Calculated properties

With DFT-r2SCAN, we obtain for Rb2RhInH6 (Fm-3m) a density of 4.49 g/cm³, an energy above competing phases of 77 meV/atom and a cohesive energy of 2.57 eV/atom.

Calculations on InThTe (P4/nmm, tetragonal) with DFT-PBEsol yield a density of 9.24 g/cm³ and a states at Fermi level of 0.52 per eV per atom.

With DFT-r2SCAN, we obtain for SrLaNi4P4 (P4/mmm, tetragonal) a density of 5.92 g/cm³, an energy above competing phases of 18 meV/atom, a cohesive energy of 4.75 eV/atom and a states at Fermi level of 0.62 per eV per atom.

With DFT-r2SCAN, we obtain for B2 YIr (Pm-3m) a density of 11.70 g/cm³, an energy above competing phases of 0 meV/atom, a cohesive energy of 6.48 eV/atom and a states at Fermi level of 0.25 per eV per atom.

Calculations on Ca2N (R-3m, rhombohedral) with DFT-r2SCAN yield a density of 2.17 g/cm³, an energy above competing phases of -80 meV/atom, a cohesive energy of 3.88 eV/atom and a states at Fermi level of 0.26 per eV per atom.

Calculations on LaTiGe (P4/nmm, tetragonal) with DFT-r2SCAN yield a density of 6.02 g/cm³ and a states at Fermi level of 0.84 per eV per atom.

Calculations on Pt4Be3 (I4/mmm) with DFT-r2SCAN yield a density of 16.09 g/cm³, an energy above competing phases of 10 meV/atom, a cohesive energy of 5.59 eV/atom and a states at Fermi level of 0.23 per eV per atom.

With DFT-r2SCAN, we obtain for Ga2Si2O7 (P-1, triclinic) a density of 4.22 g/cm³ and a cohesive energy of 5.74 eV/atom.

Calculations on K3Pd4Ag6Au5 (P6/mmm) with DFT-r2SCAN yield a density of 9.65 g/cm³, an energy above competing phases of 82 meV/atom, a cohesive energy of 3.09 eV/atom and a states at Fermi level of 0.22 per eV per atom.

With DFT-r2SCAN, we obtain for Ba3Cd (Cmcm) a density of 4.14 g/cm³, an energy above competing phases of 19 meV/atom, a cohesive energy of 1.97 eV/atom and a states at Fermi level of 0.77 per eV per atom.

Calculations on KCdAs (P4/nmm) with DFT-r2SCAN yield a density of 4.54 g/cm³, an energy above competing phases of -102 meV/atom and a cohesive energy of 2.16 eV/atom.

With DFT-r2SCAN, we obtain for Ca3Y2Sc3Al4 (P4/mmm, tetragonal) a density of 2.84 g/cm³, a cohesive energy of 3.69 eV/atom and a states at Fermi level of 0.492 per eV per atom.

Calculations on NaSnBr3 (R3c) with r²SCAN+rVV10 yield a density of 3.91 g/cm³, an energy above competing phases of 32 meV/atom and a cohesive energy of 3.00 eV/atom.

With r²SCAN+rVV10, we obtain for TiPtSb (F-43m, cubic) a density of 10.09 g/cm³, an energy above competing phases of 112 meV/atom, a cohesive energy of 5.33 eV/atom and a states at Fermi level of 0.94 per eV per atom.

With r²SCAN+rVV10, we obtain for K2LiAlH3F3 (R-3m) a density of 2.44 g/cm³, an energy above competing phases of 5 meV/atom and a cohesive energy of 3.65 eV/atom.

Calculations on Ga2Se5 (P2_1, monoclinic) with r²SCAN+D4 yield a density of 4.46 g/cm³ and an energy above competing phases of 45 meV/atom.

Calculations on Sr2Pt (Fm-3m, cubic) with DFT-PBEsol yield a density of 6.42 g/cm³ and a states at Fermi level of 0.10 per eV per atom.

Calculations on NaMgSb (P4/nmm, tetragonal) with rev-vdW-DF2 yield a density of 3.43 g/cm³ and an energy above competing phases of -110 meV/atom.

Experiment gives Cu2ZnSiSe4 (Pmn21) a density of 5.25 g/cm³ (orthorhombic wurtz-stannite, calculated from X-ray cell). Calculations on wurtzite-stannite Cu2ZnSiSe4 with DFT-r2SCAN yield a density of 5.27 g/cm³, an energy above competing phases of 4 meV/atom and a cohesive energy of 3.49 eV/atom.

Calculations on Ta2Te3 (C2/m, monoclinic) with rev-vdW-DF2 yield a density of 9.43 g/cm³, an energy above competing phases of -12 meV/atom and a states at Fermi level of 0.46 per eV per atom.

Calculations on LiPbSb (F-43m, cubic) with DFT-r2SCAN yield a density of 7.21 g/cm³, an energy above competing phases of 85 meV/atom and a cohesive energy of 2.60 eV/atom.

With DFT-r2SCAN, we obtain for CaZrPt2As2 (P6_3/mmc, hexagonal) a density of 9.41 g/cm³, an energy above competing phases of 35 meV/atom, a cohesive energy of 5.29 eV/atom and a states at Fermi level of 0.38 per eV per atom.

With DFT-r2SCAN, we obtain for Y4OsBr4 (C2/c, monoclinic) a density of 5.52 g/cm³, an energy above competing phases of -55 meV/atom and a cohesive energy of 4.80 eV/atom.

With DFT-r2SCAN, we obtain for half-Heusler HfPdSn a density of 10.60 g/cm³ and a cohesive energy of 5.35 eV/atom.

Calculations on CaZnGeO4 (I-4, tetragonal) with DFT-r2SCAN yield a density of 3.86 g/cm³ and a cohesive energy of 4.88 eV/atom.

Calculations on PdTl3I (Pm-3m, cubic) with r²SCAN+rVV10 yield a density of 9.17 g/cm³, a cohesive energy of 2.95 eV/atom and a states at Fermi level of 0.199 per eV per atom.

With r²SCAN+rVV10, we obtain for Cs2NbO3F (Cmc2_1, orthorhombic) a density of 5.55 g/cm³ and a cohesive energy of 5.35 eV/atom.

Calculations on LiReOs4Ir2 (P-6m2) with DFT-r2SCAN yield a density of 19.74 g/cm³, an energy above competing phases of 105 meV/atom, a cohesive energy of 7.03 eV/atom and a states at Fermi level of 0.67 per eV per atom.

Calculations on YZn10Al2 (Immm) with r²SCAN+rVV10 yield a density of 6.72 g/cm³, an energy above competing phases of 8 meV/atom, a cohesive energy of 2.41 eV/atom and a states at Fermi level of 0.20 per eV per atom.

With r²SCAN+rVV10, we obtain for Bi2Br3Cl3 (P-3) a density of 5.37 g/cm³, an energy above competing phases of 24 meV/atom and a cohesive energy of 2.68 eV/atom.

Calculations on Ac3Pt (P-3m1, trigonal) with DFT-PBEsol yield a density of 9.39 g/cm³ and a states at Fermi level of 1.33 per eV per atom.

Calculations on Ca2AuIn (Fm-3m) with DFT-PBE yield a density of 6.17 g/cm³, an energy above competing phases of 63 meV/atom, a cohesive energy of 2.88 eV/atom and a states at Fermi level of 0.58 per eV per atom.